Calculated properties

formula, system, theory, remark, I_IR per cell (E ⊥ surface) [km/mol]
Si(110):Cl, "band of the antisymmetric Si-Cl stretch of Cl bonded to Si (2 modes per cell) at the reacting site after the step SiCl2(g) + Cl* → SiCl3* (at a surface Si atom), A_cell = 1.3 nm²", r2SCAN+rVV10, "not checked against measurements; this method's intensities are noisy on Si and Ge, and weak ones by twofold or more; the product may have lower forms", 0.0
(101) surface of α-cristobalite SiO2 with 4.9 Q³ silanols/nm², "band of the bend of CH bonded to two C and Ru (mixed with the C-C stretch of CH bonded to two C and Ru; the 4th highest in wavenumber of 5 such; 2 modes per cell) at the reacting site after the step O-H* + RuCp2 → O-Ru(C5H5)* + CpH, A_cell = 1.6 nm²", PBEsol, not checked against measurements; the product may have lower forms, 87